Computed values

[r²SCAN] Hf2NiPdCu2Al2 [P-4m2]: Hf–Cu nearest-neighbor distance = 2.64 Å, Hf–Ni nearest-neighbor distance = 2.64 Å, Cu–Al nearest-neighbor distance = 2.66 Å, Ni–Al nearest-neighbor distance = 2.66 Å, Pd–Al nearest-neighbor distance = 2.70 Å
[r²SCAN] WNi₄Ru [F4̄3m, #216]: closest Ni–Ni contact distance = 2.30 Å, Ni–Ru nearest-neighbor distance = 2.71 Å, W–Ni nearest-neighbor distance = 2.71 Å
[r²SCAN] FeNi₃B₂ [Fmm2, #42]: closest B–B contact distance = 2.08 Å, Ni–B nearest-neighbor distance = 2.12 Å, Fe–B nearest-neighbor distance = 2.17 Å
[r²SCAN] Y₂Pd₃PtAl₄ [P4̄m2, #115]: Pd–Al nearest-neighbor distance = 2.44 Å, Pt–Al nearest-neighbor distance = 2.49 Å, Y–Al nearest-neighbor distance = 3.24 Å